Computed values

## Li₂IrO₃ (lithium iridium oxide) (#15)
DFT-r2SCAN results
elastic constant (C46): -16.6 GPa

## MnScIrO6 (P-31c)
r²SCAN+U results
field gradient Vzz (Mn): 0.33 ×10²¹ V/m²
quadrupole coupling size (Mn): 2.60 MHz
highest NQR line (Mn): 0.781 MHz

## ZnNaPO₄ (#14), for T = 300 K
DFT-r2SCAN results
frequency below which heat is carried in 100 nm grains (90%): 138 cm-1

## PtN₂S₂ (#12)
r²SCAN + SOC results
undoped conductivity over relaxation time (900 K): 0.00029 ×10¹⁸ per Ω m s

## antimony(0001) bonded to corundum-type alumina(0001)
r²SCAN+rVV10 results
remark: this method failed a lab check: a work of adhesion's change between two substrates
contact angle: 35 degrees

## C₈H₁₂Br₂O₄ (#14), substitutional F impurity at the O site, 4e site (0.45, 0.14, 0.26), in equilibrium with the decomposition products of the host
r²SCAN+rVV10 with HSE06 band edges results
formation energy with Fermi level at valence band top (charge +1): -0.76 eV

## monolayer mercuric iodide stacked on monolayer GeBi₂Te₄
r²SCAN+rVV10 results
interface dipole: 0.027 eV

## LaNiAuSi₂ (lanthanum nickel gold silicide) (#119)
DFT-r2SCAN results
field gradient Vzz (La): 0.43 ×10²¹ V/m²
quadrupole coupling size (La): 2.12 MHz
highest NQR line (La): 0.454 MHz